Simulation summary

- PdCu2Zn3 [P4/mmm]: DFT (r2SCAN) lattice parameter a 2.973 Å, c-axis lattice parameter 8.799 Å, mass per unit volume 9.172 g/cc, nearest-neighbor distance averaged over all atoms 2.549 Å, mean interatomic distance between palladium and its 12 nearest neighbouring atoms 2.739 Å
- ZrMn6AlInSn4 [P-6m2]: BEEF-vdW (remark: doubtful: it includes the strain energy of another functional's geometry) ΔH_mix relative to ZrMn6AlSn5 (P-6m2) and ZrMn6AlIn5 (P-6m2) -6.677 meV/atom
- Co3Sn7 [Im-3m], neutral Sn vacancy (V_Sn) (4-fold site), cell size N_atoms = 40: DFT (LDA) density of states N(E) averaged over approximately E_F ± 0.4 eV 0.486 states/eV per atom
- Sc9Ga3O2 [P-3m1], Zn substituting for Ga (Zn_Ga) (site 2 of 2), site fraction 1/6: DFT-PBEsol density of states N(E) averaged over approximately E_F ± 0.4 eV 0.809 states/eV per atom
- Sc2FeRuCo4C2 [I4/mmm]: MACE-MPA-0 (machine-learned potential) incompressibility 170 GPa
- Cs2GeF2Br3Cl [Fmm2]: DFT-PBEsol CBM effective mass 0.63 m_e
- Sc5InN6 [Pmmm], As substituting for N (site 2 of 4), 1 in 12: r²SCAN+D3(BJ)-ATM calculated max. energy gap near E_F 0.695 eV, calculated energy gap between occupied and unoccupied states 0.695 eV
- SrCa2Ir [Cmcm]: DFT (r2SCAN) density of states N(E) averaged over approximately E_F ± 0.2 eV 0.539 states/eV per atom